DFT results

Calculations on K2NiF4-type cesium tetrachlorocadmate [I4/mmm, tetragonal] with a fit to the RPA's screening (on r²SCAN's bands) yield a screening parameter of 1.24 Å⁻¹.
With a fit to the RPA's screening (on r²SCAN's bands), we obtain for Al1 Cs1 Se2 [C2/c, monoclinic] a screening parameter of 1.14 Å⁻¹.
With a fit to the RPA's screening (on r²SCAN's bands), we obtain for Ag1 Bi1 Cl6 [C2, monoclinic] a screening parameter of 1.17 Å⁻¹.
Calculations on Na4TeI2 [R-3m] with a fit to the RPA's screening (on r²SCAN's bands) yield a screening parameter of 1.04 Å⁻¹.
Calculations on ZnSe [P4/nmm] with a fit to the RPA's screening (on r²SCAN's bands) yield a screening parameter of 1.24 Å⁻¹.
Calculations on Na3CH2Cl3 [Cmme, orthorhombic] with a fit to the RPA's screening (on r²SCAN's bands) yield a screening parameter of 1.26 Å⁻¹.
With a fit to the RPA's screening (on r²SCAN's bands), we obtain for Al1 Ge1 Li1 Se4 [I222, orthorhombic] a screening parameter of 1.16 Å⁻¹.
With a fit to the RPA's screening (on r²SCAN's bands), we obtain for BiSCl [Pnma] a screening parameter of 1.20 Å⁻¹.
Calculations on I6 Mg2 Pb1 [P-31m, trigonal] with a fit to the RPA's screening (on r²SCAN's bands) yield a screening parameter of 1.14 Å⁻¹.
Calculations on TlBiCl6 [C2/m] with a fit to the RPA's screening (on r²SCAN's bands) yield a screening parameter of 1.20 Å⁻¹.
Calculations on Cl4 Mg1 Tl2 [I4/mmm, tetragonal] with a fit to the RPA's screening (on r²SCAN's bands) yield a screening parameter of 1.21 Å⁻¹.
Calculations on demicheleite-(I) (bismuth sulfoiodide) with a fit to the RPA's screening (on r²SCAN's bands) yield a screening parameter of 1.19 Å⁻¹.